{"formula": "clean W(110) surface", "case": "surface W atom (bonded to H and 10 W, and to 2 C of the adsorbate; 0.1 Å above the adsorbate-free surface's top heavy atom; one of 2 alike) beside reacted AlEt3 (split into C2H5Al (on W) and 2 × C2H5 (on W)), coverage 0.88 per nm²", "xc": "r2SCAN on r2SCAN+rVV10 geometries", "remark": "other products may be lower", "net Bader charge of the tungsten atom in the ground state [e]": 0.20, "W Bader charge (core-hole state, incl. hole charge) [e]": -0.37}
{"formula": "4H-carborundum", "case": "point defect Ni_Si, 4H polytype, charge 0, spin 1, on the hexagonal site of Si, about Cs symmetry", "xc": "PBEsol on HSE06 geometries", "spin population summed over all C atoms [electrons]": 0.90, "spin population summed over all Ni atoms [electrons]": 0.89, "spin population summed over all Si atoms [electrons]": 0.21}
{"formula": "adsorbed CH3C on the Ru/Si-terminated (110) surface of CsCl-type RuSi", "xc": "RPBE//rev-vdW-DF2", "remark": "the same calculation in rev-vdW-DF2 missed its lab check", "formation energy referenced to gas-phase CH4 and H2 [eV]": 2.69}
{"formula": "one Cu atom adsorbed on F-covered TiN(111) (1 ML F at the positions of the next N plane)", "case": "unreacted with the surface", "xc": "r2SCAN+rVV10", "remark": "this method missed its lab check; an idealized termination", "energy required to remove the adatom from the surface to vacuum as a free atom [eV]": 0.21}